Computed values

formula; symmetry; functional; result
SrNiAgZn2; Cmcm; MACE-MPA-0 (machine-learned potential); "shear modulus (Hill average) 16.46 GPa; Young's modulus (Hill average) 44.46 GPa; Poisson's ratio (Hill average) 0.350; longitudinal speed of sound in a polycrystal 3.382 km/s; transverse speed of sound in a polycrystal 1.623 km/s; elastic Debye temperature 198.6 K"
CaMgSn2O6; R3, #146; DFT-PBEsol; "shear modulus (Hill average) 65.21 GPa; Young's modulus (Hill average) 168.7 GPa; highest zone-centre vibration of the computed cell 622.5 cm⁻¹; energy of mixing from CaSnO3 and MgSnO3 in the R-3 structure 12.05 meV/atom; Poisson's ratio (Hill average) 0.293; longitudinal speed of sound in a polycrystal 6.431 km/s"
Sc3CoIrSn; I4/mmm; SevenNet-0 (machine-learned potential); "shear modulus (Hill average) 28.49 GPa; Young's modulus (Hill average) 78.55 GPa; highest zone-centre vibration of the computed cell 223.5 cm⁻¹; energy of mixing from Sc3Ir2Sn and Sc3Co2Sn in the P4/mmm structure -5.512 meV/atom; Poisson's ratio (Hill average) 0.378; longitudinal speed of sound in a polycrystal 4.403 km/s"
WCuIrRh; I-4m2, #119; PET-OMat-S (machine-learned potential); "shear modulus (Hill average) 117.1 GPa; Young's modulus (Hill average) 306.5 GPa; elastic constant C11 352.4 GPa; elastic constant C12 207.2 GPa; elastic constant C13 222.7 GPa; elastic constant C33 404.8 GPa"
Sc2GaAlN4; I-4, #82; MACE-MPA-0 (machine-learned potential); "shear modulus (Hill average) 48.65 GPa; Young's modulus (Hill average) 130.6 GPa; elastic constant C11 172.8 GPa; elastic constant C12 116.1 GPa; elastic constant C13 121.7 GPa; elastic constant C33 178.9 GPa"
Sc2ZrZnN; P4/mmm, #123; PET-OMat-S (machine-learned potential); "shear modulus (Hill average) 84.98 GPa; Young's modulus (Hill average) 204.7 GPa; elastic constant C11 229.4 GPa; elastic constant C12 53.77 GPa; elastic constant C13 47.07 GPa; elastic constant C33 286.8 GPa"
K2NaIrH6; Fm-3m; DFT (LDA); "shear modulus (Hill average) 23.51 GPa; Young's modulus (Hill average) 58.17 GPa; elastic constant C11 61.48 GPa; elastic constant C12 24.60 GPa; elastic constant C44 27.66 GPa; Poisson's ratio (Hill average) 0.237"
CaPbSeO6; P312; DFT-PBEsol; "shear modulus (Hill average) 44.06 GPa; Young's modulus (Hill average) 114.8 GPa; elastic constant C11 214.1 GPa; elastic constant C12 116.4 GPa; elastic constant C13 48.47 GPa"